## In₂Ga₂SeS₂Te (Cm, no. 8)
r2SCAN+D3(BJ) results
mean electron mass: 0.17 electron masses

## Mg₄TaNbN₆ (Cm, no. 8)
OFR2 results
mean electron mass: 0.94 electron masses